Simulation summary

At the PBEsol level, MgIn2Se4 in Fd-3m shows a volume of 25.7 Å³ per atom.
At the r2SCAN level, monoclinic WV2N in C2/m shows a volume of 11.8 Å³ per atom.
According to r2SCAN, rhombohedral Ta2TiNb3 in R-3m has a volume of 18.1 Å³ per atom.
According to r2SCAN, LaAgMo2O8 in I-4 (at 5 GPa) has a volume of 13.2 Å³ per atom.